Calculations on arsenic at a substitutional site neighboring an interstitial carbon atom in diamond cubic Si (charge 0, spin 1/2, about Cs symmetry, nucleus: Si with 1 C at 1.85 Å and 3 Si at 2.35 to 2.44 Å, 1.85 Å from the atom with the most spin) with PBEsol on HSE06 geometries (remark: sensitive to the k-mesh) yield a local spin population from Voronoi analysis of 0.018 electrons.